Simulation summary

LDA (VWN) gives BaCo2As2 (I4/mmm) a density of states within about 0.2 eV of the Fermi energy of 0.982 states/eV per atom.
PBEsol gives Co5Pd3 (R3m) (spins ferromagnetic) a density of states within about 0.2 eV of the Fermi energy of 1.079 states/eV per atom, an electron spin polarization in an energy window around EF of -68.06 % and a maximum site-projected spin moment of 1.919 Bohr magnetons.
r2SCAN gives EuMg2Ge2 (I4/mmm) a density of states within about 0.2 eV of the Fermi energy of 0.504 states/eV per atom, an electron spin polarization in an energy window around EF of 62.13 % and a maximum site-projected spin moment of 6.532 Bohr magnetons.
PBEsol gives Ti2Ag (I4/mmm) (ε_[100] = -0.75%, uniaxial) a density of states within about 0.2 eV of the Fermi energy of 0.760 states/eV per atom, a mean magnitude of the group velocity on the Fermi surface of 3.152 10⁵ m/s, a strain energy of 0.367 meV atom⁻¹ and a uniaxial normal stress (compression negative) of -0.659 GPa.